First-principles data

| Crystal | Space group | Method | Remark | Energy relative to the composition-weighted average of PbAs2O6 and PbSb2O6 in their P-31m forms [meV per atom] |
|---|---|---|---|---|
| trigonal Pb2SbAs3O12 | P312 | HSE06 hybrid DFT | doubtful: it includes the strain energy of another functional's geometry | 19.56 |
| trigonal Pb2Sb3AsO12 | P312 | HSE06 hybrid DFT | doubtful: it includes the strain energy of another functional's geometry | 16.75 |
| PbSbAsO6 | P312 | HSE06 hybrid DFT | doubtful: it includes the strain energy of another functional's geometry | 14.50 |